Computed values

According to GGA-PBEsol, Si in Fd-3m, cubic (pure shear stress on the (110) plane in the [1-10] direction) has a true shear stress (at 1.4% shear strain) of 0.66 GPa, a true shear stress (at 3.5% shear strain) of 1.64 GPa, a true shear stress (at 7% shear strain) of 3.20 GPa, a true shear stress (at 10.5% shear strain) of 4.56 GPa, a true shear stress (at 14% shear strain) of 5.66 GPa and a true shear stress (at 17.5% shear strain) of 6.46 GPa. According to r²SCAN+rVV10, polar orthorhombic (Pca21) ZrO2 with Sr on 6.25% of the cation sites and compensating vacancies on 3.12% of the O sites, with the dopants filling adjacent cation planes in turn, normal to the polar phase's c axis (stress-free, Zr30Sr2O62 cell) (remark: not checked against measurements) has a Hill bulk modulus of 199 GPa and a Hill shear modulus of 90 GPa. According to LAK on r²SCAN geometries, a Zn atom (bonded to 4 O; 3.64 Å from the defect) at an O vacancy holding two H (charge 0; as two H on metals; the missing O was bonded to 1 In and 3 Zn; nearest metals Zn at 1.9 Å, Zn at 2.1 Å, Zn at 2.2 Å, In at 2.3 Å and Zn at 3.0 Å) in a-In-Zn-O (cation ratio In:Zn = 1:3) (remark: such values missed their lab check; a learned potential made the glass; the sign means little, as η is near 1) has a quadrupole coupling C_Q of ⁶⁷Zn of 17.8 MHz. According to rev-vdW-DF2, P_Se defect in a free-standing 1T-HfSe2 monolayer (remark: a shallow level, mostly set by the cell's size; depends on the cell's size; one charge is never the lowest in HSE06 (negative U); such values missed their lab check) has a transition level above valence band (0/-1) of 0.19 eV, a transition level below conduction band (0/-1) of 0.38 eV and a transition level relative to the vacuum level (0/-1) of -5.50 eV.